LDA on r2SCAN+rVV10 geometries run on freestanding HfO2 membrane with (001) faces and 8 cation layers, derived from the polar oIII polymorph (Pca2_1), polarized along c, with OH⁻ and H⁺ bound to the positive and negative surfaces respectively, each at a coverage of 1 per 26 Å² (remark: not checked against measurements; sensitive to the arrangement of H) finished: E_vac at the face with positive polarisation charge referenced to E_vac at the face with negative polarisation charge = 0.26 eV
PBEsol on r2SCAN+rVV10 geometries run on freestanding ZrO2 membrane with (001) faces and 6 cation layers, derived from the polar oIII polymorph (Pca2_1), polar axis c, in-plane lattice relaxed, with areas as cut, with 1 × (OH⁻ added on the positive face and H⁺ added on the negative face) per 27 Å² cell (remark: not checked against measurements; sensitive to the arrangement of H) finished: E_vac at the face with positive polarisation charge referenced to E_vac at the face with negative polarisation charge = 0.03 eV
r2SCAN on r2SCAN+rVV10 geometries run on freestanding Hf0.5Zr0.5O2 membrane with (101) faces and 8 cation layers, derived from the polar oIII polymorph (Pca2_1), spontaneous polarization along c, Hf/Zr/Hf/Zr plane sequence, 1 H2O/37 Å² adsorbed on each face, 1 H⁺/37 Å² shifted from the + face to the − face (remark: not checked against measurements; sensitive to the arrangement of H) finished: E_vac at the face with positive polarisation charge referenced to E_vac at the face with negative polarisation charge = -0.30 eV